Computed values

InGaZnO4 in a low-density amorphous state at 5.24 g/cm³, O atom (bonded to 1 Ga and 2 Zn at 1.80 to 1.94 Å), quenched structure 8, no defects | LAK on r2SCAN geometries (remark: such values missed their lab check; a learned potential made the glass) | ¹⁷O QCC (C_Q) 4.35 MHz